Calculated properties

## Ge2Sb2SeTe4 (010) (Cm), 8.9 Å thin film
DFT (LDA) results
remark: doubtful: it includes the strain energy of another functional's geometry
surface energy: 0.38 J/m²

## ReSTe (F-43m), Cu substituting for Re, 1 in 16
DFT-r2SCAN results
computed gap between filled and empty levels: 0.000 eV

## MoNb2Ti4 (001) (P-1), 6.0 Å thin film
DFT-r2SCAN results
density of states within about 0.2 eV of the Fermi level: 1.219 states/eV per atom

## CuAu-ordered CuInS2
vdW-DF3-opt1 results
shear modulus (Hill average): 25.11 GPa
Young's modulus (Hill average): 67.76 GPa
elastic constant C11: 120.3 GPa
elastic constant C12: 41.49 GPa
elastic constant C13: 64.38 GPa

## Ag2BiNa4Sb (Amm2)
SevenNet-l3i5 (machine-learned potential) results
shear modulus (Hill average): 9.77 GPa
Young's modulus (Hill average): 25.78 GPa
Poisson's ratio (Hill average): 0.319
longitudinal speed of sound in a polycrystal: 2.763 km/s
transverse speed of sound in a polycrystal: 1.426 km/s
elastic Debye temperature: 157.3 K

## Cu2Se2Sr (11-20) (P-3m1), 8.2 Å thin film
N12 results
computed smallest direct gap: 0.931 eV

## ordered Hf0.4Zr0.6S1.4Se0.6, Sn_{Hf} (next to 2 S and 4 Se) in a sheet, site fraction 1/4
TASK results
electron affinity: 5.20 eV

## AgF6Te (Fm-3m), Vac_{F}^{0}, 32-atom cell, chemical potentials of the pure elements
DFT-PBEsol results
defect formation energy: 1.98 eV